Simulation summary

ZrPd3In2 in P-3m1 by r2SCAN+rVV10 → surface energy γ of the lowest-energy face in its most stable termination 1.14 J/m2, work function of the most stable termination of the lowest-energy surface 4.70 eV
tetragonal Hf2SiAsTe2 in P-4m2, no. 115 by r2SCAN+rVV10 → surface energy γ of the lowest-energy face in its most stable termination 0.20 J/m2, work function of the most stable termination of the lowest-energy surface 4.47 eV
orthorhombic LaNi3B in Imma, no. 74 by DFT (r2SCAN) → surface energy γ of the lowest-energy face in its most stable termination 1.03 J/m2, work function of the most stable termination of the lowest-energy surface 2.84 eV
orthorhombic TiSn2 in Fddd, no. 70 by r2SCAN+rVV10 → surface energy γ of the lowest-energy face in its most stable termination 0.85 J/m2, work function of the most stable termination of the lowest-energy surface 4.36 eV